DFT results

Formula, Space group, Case, Functional, Remark, Result
MoVSn2S8, P3m1, "Br substituting for S (site 2 of 8), 1 in 32", HSE06+D3(BJ), "doubtful: the average over energy may be far from the value at the Fermi level itself, and can even change the other way", spin polarisation near the Fermi level 30.54 %
Hf2Ti3VN6, Pm, -, r2SCAN meta-GGA, -, spin polarisation near the Fermi level 8.96 %; largest spin moment on one atom 1.792 μB
(110) CoCu3Al4 surface, P4/mmm, 4.1 Å film, DFT (PBEsol), doubtful, spin polarisation near the Fermi level -27.49 %
(100) MnAuZn2 surface, I-4m2, 4.0 Å film, DFT (PBEsol), doubtful, spin polarisation near the Fermi level -37.48 %